Computed values

Within r2SCAN, SrAu [Pnma, #62] is found to have an absolute value of eQV_zz/h at the gold nucleus of 168 MHz and a highest Au NQR frequency of 89.9 MHz. NbIrP [P-62m, #189] was studied in r2SCAN, where its absolute value of eQV_zz/h at the iridium nucleus equals 282 MHz and its highest Ir NQR frequency equals 142 MHz. Co2AuSn4 [R-3m] was studied in r2SCAN, where its absolute value of eQV_zz/h at the gold nucleus equals 414 MHz and its highest Au NQR frequency equals 207 MHz. Within r2SCAN, CsHgF2 [P21/c] is found to have an absolute value of eQV_zz/h at the mercury nucleus of 373 MHz and a highest Hg NQR frequency of 189 MHz. CaCoC2 [Amm2, #38] was studied in r2SCAN, where its absolute value of eQV_zz/h at the cobalt nucleus equals 86.0 MHz, its highest Co NQR frequency equals 16.7 MHz, its C-site Vzz equals -3.72 ×10²¹ V/m² and its asymmetry parameter of the electric field gradient at C equals 0.78. CuAuF6 [P21/c, #14] was studied in r2SCAN+U, where its absolute value of eQV_zz/h at the gold nucleus equals 219 MHz and its highest Au NQR frequency equals 110 MHz. Within r2SCAN, Ca2Cu3AuSn4 [P-4m2, #115] is found to have an absolute value of eQV_zz/h at the gold nucleus of 41.4 MHz and a highest Au NQR frequency of 20.7 MHz. LaIrBr [P-3m1, #164] was studied in r2SCAN+rVV10, where its absolute value of eQV_zz/h at the iridium nucleus equals 326 MHz and its highest Ir NQR frequency equals 163 MHz.